DFT results

| Crystal | Space group | Theory | Result |
|---|---|---|---|
| NaCsSeO4 | I-4 | hybrid DFT (HSE06) | ρ 3.004 g/cm³; average nearest-neighbor distance 1.942 angstrom; unit cell dimension a 6.189 angstrom; length of lattice vector c 8.625 angstrom; average distance from the Cs site to its 4 nearest neighbors 3.106 angstrom |
| Ga4N2PAs | I-4 | DFT (r2SCAN) | ρ 5.452 g/cm³; average nearest-neighbor distance 2.091 angstrom; unit cell dimension a 5.044 angstrom; length of lattice vector c 9.884 angstrom; average distance from the Ga site to its 2 nearest neighbors 1.999 angstrom |